Q: What does DFT (PBEsol) give for As substituting for P (site 1 of 2) in Cu3P2O8 [R3] (1 in 4) (remark: not the ground state)?
A: The net μ_spin per cell is 6 μB and the max. atomic spin moment ms is 0.622 μB.

Q: What does MGGAC give for V substituting for Mo in MoOCl4 [I4] (1 in 4)?
A: The net μ_spin per cell is 0.995 μB and the max. atomic spin moment ms is 0.404 μB.